First-principles data

At the r2SCAN level, an O atom (bonded to 2 Ga and 1 Zn; 3.00 Å from the defect) at interstitial H (charge -1; as H on metal; nearest metals Ga at 1.6 Å, Ga at 2.5 Å, In at 2.7 Å, Ga at 3.2 Å and Ga at 3.8 Å) in amorphous InGaZnO4 of low density (5.24 g/cm³) (remark: such values missed their lab check; a learned potential made the glass; usually not the lowest form at this charge) shows a quadrupole coupling C_Q of ¹⁷O of 5.35 MHz and a field-gradient asymmetry η of 0.50.